Computed values

[r2SCAN+SOC] SiGe in P3m1, (112̄0) facet, 8.0 Å thick hydrogen-passivated film (remark: doubtful: it includes the strain energy of another functional's geometry): γ (relative to bulk and molecular H₂) = 0.224 J/m²
[PBE] hexagonal-diamond Ge, (112̄0) facet, 16.2 Å thick hydrogen-passivated film: γ (relative to bulk and molecular H₂) = 0.327 J/m²